DFT results

formula & space group & system & theory & remark & result \\
\hline
HfZrTi₂S₈ & C2/m, #12 & ultrathin sheet, thickness 1 layer & TASK & doubtful & electron effective mass m* 0.52 m_e \\
MgCdZnO₃ & P4̄m2, #115 & Va_O⁰ defect (next to 2 Cd and 2 Zn), 48-atom cell, chemical potentials of the pure elements & r2SCAN & - & defect formation enthalpy ΔHf 3.1 eV \\
Pb4S3Se & P2/m & neutral Se vacancy, 32-atom cell, from the pure elements & SCAN+rVV10 & doubtful: it includes the strain energy of another functional's geometry & defect formation enthalpy ΔHf 2.2 eV \\
zirconium sulfocarbide MAX phase & - & Va_S⁰ defect, 32-atom cell, chemical potentials of the pure elements & PET-OMat-S (machine-learned potential) & - & defect formation enthalpy ΔHf 3.9 eV \\